Calculated properties

cell of 16 MgO formula units in the NaCl structure with 2 Be substituting for Mg, one quasi-random atomic arrangement, (111) film strained -1% along both in-plane directions, symmetry P1, pseudo-cubic axes a, b, c from shortest to longest by DFT-LDA (remark: not checked against measurements; includes local shifts around the defects) -> mean polar displacement of Mg along a 0.024 Å, mean polar displacement of Mg along b 0.024 Å, mean polar displacement of Mg along c 0.008 Å, ionic polarization from formal charges 17.7 μC/cm²
a single Co adatom on Mo(110) under 1.5% of biaxial compression by RPBE (remark: not checked against measurements; functionals disagree on its spin) -> hopping diffusion barrier in the easiest direction 0.447 eV
fluorinated m-ZrO₂(1̄11), F areal density 18.0 × 10¹⁴ cm⁻², reaction Zr* + F* + HNMe2(g) → Zr(NMe2)* + HF(g) at a top Zr atom (originally bonded to already come out onto the surface, 6.4 Å from its site, and has 6 F), 1.33 nm² cell of a rebuilt version of the surface by rev-vdW-DF2//r2SCAN+rVV10 (remark: not checked against measurements; includes a rearrangement of the surface; the surface has many rebuilt forms, and lower ones may exist; the surface is metastable, as it has a lower form) -> reaction energy of the ligand's uptake 0.82 eV
β-phase Si₃N₄(0001) with mixed surface termination, 6.0 NH₂ plus 6.0 NH per nm², etch step (*N)2Si(OH)2 + H2O(g) → (*N)Si(OH)3 + *NH (H2O breaking the Si-N back bond; once the site has reacted with 1 H2O; the site also has a dative bond to *NH2), lateral cell area of 1.50 nm² by ωB97M-V//r2SCAN+rVV10 with a CCSD(T) cluster correction (remark: not checked against measurements; other bonds change too) -> reaction energy (from the separated reactants to the product) -1.40 eV
amorphous oxide with a metal composition of In:Ga:Zn = 1:3:2, O atom (bonded to 2 In and 1 Ga; 2.77 Å from the defect) at an O vacancy holding one H (charge +1; as H on metal; the missing O was bonded to 2 In, 1 Ga and 1 Zn; nearest metals Ga at 1.7 Å, In at 2.1 Å, In at 2.6 Å, Zn at 2.6 Å and Ga at 3.7 Å) by HSE06 on r2SCAN geometries (remark: such values missed their lab check; a learned potential made the glass) -> quadrupole coupling C_Q of ¹⁷O 3.66 MHz
alpha-cristobalite SiO₂ (101) surface carrying 4.9 × 10¹⁴ single silanols/cm², band of the antisymmetric deformation of CH3 bonded to N (8 modes per cell) at the reacting site before the step O-Hf(C5H5)(NMe2)2* → O-HfH(C5H5)(NMe2)* + MeN=CH2 (earlier: HfCp(NMe2)3 binds at O-H and loses NMe2 as HNMe2), lateral cell size 1.6 nm² by r2SCAN+rVV10 (remark: such values missed their lab check in r2SCAN+rVV10) -> harmonic wavenumber of the band's lowest mode 1439 cm-1, harmonic wavenumber of the band's highest mode 1518 cm-1
alpha-aluminum(III) oxide, Si_Al defect, charge state -1, free-carrier scattering neglected, defect concentration 1 × 10²⁰ cm⁻³, directionally averaged by HSE06 (partly with r2SCAN force constants) + T-matrix and Boltzmann transport (remark: the same calculation in r2SCAN missed its lab check on dopants that give free carriers; the defect's scattering is probably a little low) -> lattice thermal conductivity at 300 K (with only the defect's force-constant change) 27.1 W/(m K)
gas-phase dissociative ionization e⁻ + MgCl(NHMe) → Mg(NHMe)⁺ + Cl + 2 e⁻ by ωB97M-V//ωB97X-D3(BJ) (remark: not checked against measurements) -> thermochemical threshold energy at 0 K 11.84 eV
amorphous InGaO_x (In/Ga = 1/2), O atom (bonded to 1 In and 2 Ga; 2.90 Å from the defect) at an O vacancy holding two H (charge 0; as two H on metals; the missing O was bonded to 1 In and 2 Ga; nearest metals Ga at 1.9 Å, In at 2.4 Å, In at 3.1 Å, Ga at 3.3 Å and Ga at 3.4 Å) by r2SCAN meta-GGA (remark: such values missed their lab check; a learned potential made the glass; includes a lasting rearrangement of the glass) -> quadrupole coupling C_Q of ¹⁷O 5.77 MHz, field-gradient asymmetry η 0.52
bare tungsten(110), HfCl4 adsorbed on a full inhibitor layer of trimethoxy(propyl)silane (bound by Si(nPr)(OMe)3 → SiC5H13O2* + CH2O* + ½ H2; 2.0 per nm²), surface cell area 1.48 nm², p = 10 Pa by transition-state theory on r2SCAN+rVV10 (remark: not checked against measurements; with estimated vibrations) -> log10 of the equilibrium fractional coverage by the intact molecule, ignoring reactions (250 °C) 0.0
monoclinic hafnium(IV) oxide (P2₁/c, no. 14), Irᵢ defect, overall spin moment 1 μB when the defect charge is 0, 0 μB when it is -1, metastable arrangement when it is 0 by r2SCAN meta-GGA (remark: one charge is never the lowest (negative U); such energies were too low in their lab check) -> vertical emission energy if radiative (electron capture at charge 0) 0.96 eV, vertical photoionization energy (electron release from charge -1) 3.00 eV
antipolar orthorhombic (Pbca) ZrO₂ co-doped with 12.5 cat.% In and 12.5 cat.% Ta, cell and ions relaxed to zero stress, single Zr₂₄In₄Ta₄O₆₄ SQS cell by r2SCAN+rVV10 (remark: not checked against measurements) -> energy relative to the polar Pca21 phase -13.3 meV per formula unit
aqueous conversion of [NbO(H3SiO4)(OH)2(H2O)2] (distorted octahedral, singlet, ligand bound by 1 O, protonated at O ×3) to [NbO(H3SiO4)(OH)2(H2O)] (trigonal bipyramidal, singlet, ligand bound by 1 O, protonated at O ×3), balanced by liquid water; ligand, in any protonation state: silicate by LC-ωPBE-D3(BJ)/SMD//B3LYP-D4 with no outer waters (remark: not checked against measurements) -> standard Gibbs energy change at 25 °C 2.0 kJ/mol
HfSiO₄ in the amorphous state, reaction Si-O + H2O → Si-OH + H-O of one molecule with one Si-O bond, at one 1.68 Å bond picked for a low product, with the attacked Si bonded to 4 O, and the leaving O to 2 Si at an angle of 130° to the bond, before the molecule comes by r2SCAN+rVV10 (remark: a learned potential made the glass) -> Bader charge of the attacked Si 3.24 e, Bader charge of the leaving O -1.63 e
interstitial O near the interface of SiO2 on Si(001) under 1.5% biaxial compression, 6.0 Å into the amorphous SiO2 from interface 1, bonded to 2 Si at charge 0, bonded to 2 Si at charge -2, Fermi level at the VBM of Si, against O2 molecules by HSE06 hybrid DFT (remark: one site in one model; the defect moves or rebonds away from this site; not checked against measurements) -> formation energy (charge 0) 1.21 eV
gas-phase dissociation AlCl2(OMe)⁻ → AlCl2 + OCH3⁻ by ωB97M-V//ωB97X-D3(BJ) (remark: not checked against measurements) -> dissociation energy at 0 K 4.18 eV
monocation [Co(C₄H₄NO₂)(H₂O)₅]⁺ in water solution, octahedral, quartet, ligand bound by 1 amide N; ligand, in any protonation state: succinimidate by ωB97M-V/SMD//B3LYP-D4 with 12 explicit outer waters -> total intrinsic atomic orbital charge on the outer waters 0.32 e
amorphous oxide with a metal composition of In:Ga:Zn = 3:1:2, In atom (with a share of the trapped electrons; neighbours O at 2.15, 2.16, 2.23, 2.27 and 2.30 Å; nearest metal In at 2.96 Å; 4.3 Å from the defect) at interstitial H (charge -1; as a hydroxyl; nearest metals In at 2.7 Å, In at 2.8 Å, In at 2.8 Å, Ga at 2.9 Å and Zn at 3.3 Å) by r2SCAN ΔSCF (remark: not checked against measurements; a learned potential made the glass; it may ionize in a larger cell; metals trap two of the electrons, and in HSE06 such forms are almost never as stable as charge +1; without the cell's charged background, about 0.2 eV higher per unit of positive charge) -> core-level In 3d binding-energy shift (relative to its element's mean in the defect-free film) -0.88 eV
(100) face of bare copper, ordered monolayer of the carboxylic acid C19H38O2 (R-COOH → RCOO* + ½ H2, R = octadecyl) by optB88-vdW on rev-vdW-DF2 geometries (remark: not checked against measurements; a small difference, which magnifies errors) -> reaction energy per added molecule (on going from 3.94 to 4.51 per nm², negative if favourable) -3.0 eV, reaction energy per added molecule (on going from 4.51 to 5.26 per nm², negative if favourable) -3.5 eV
(2×1)-reconstructed Si(100) surface with each dimer atom capped by a single H, gain peak (mostly the C-H stretch of CH2 bonded to C and N) in the infrared difference spectrum (after less before, reacting groups only, field normal to the surface, 20 cm-1 line width) of the step Si-H* + Hf(NEtMe)4 → Si-Hf(NEtMe)3* + HNEtMe, lateral cell size 1.2 nm² by r2SCAN+rVV10 (remark: the product may have lower forms) -> harmonic wavenumber 2949 cm-1
tetragonal (P42/nmc) phase of Hf₀.₅Zr₀.₅O₂ doped with Gd on 12.5% of cation sites, with 3.12% of the O sites vacant for charge compensation, epitaxially strained to the (001) plane of the polar phase at -2% biaxial strain, in its own lowest-energy orientation, single Hf₁₄Zr₁₄Gd₄O₆₂ SQS by DFT-LDA (remark: not checked against measurements; the tetragonal cell is distorted, and is tetragonal only on average; nearer to cubic than to tetragonal) -> shortest edge of the pseudocubic cell 4.943 Å, middle edge of the pseudocubic cell 5.102 Å, longest edge of the pseudocubic cell 5.125 Å
ZnH(SiH₃) → ZnH + SiH₃ (gas phase) by CCSD(T)//ωB97X-D3(BJ) (remark: not checked against measurements) -> bond dissociation energy at 0 K 2.99 eV
Σ9 (221)[11̄0] STGB in fcc Rh by RPBE (remark: the same calculation in r2SCAN missed its lab check) -> grain boundary energy 1.069 J/m²
amorphous InGaZnO4 with 6.9 OH per nm², reaction O-[C3H9Si]* + MoO2Cl2 → O-MoO2Cl* + [C3H9Si]Cl at a full inhibitor layer of (dimethylamino)trimethylsilane (bound by SiMe3(NMe2) + H* → SiC3H9* + C2H7N; 3.4 per nm²), less one molecule per cell,, 1.16 nm² cell, gas at 10 Pa by transition-state theory on HSE06-D3(BJ)//r2SCAN+rVV10 (remark: not checked against measurements; an unconfirmed saddle; one patch of a glass that a learned potential made; other bonds change too; the slab has a lower form; with estimated vibrations) -> log10 of the rate constant of the reaction from the adsorbed state in s⁻¹ (400 °C) -2.7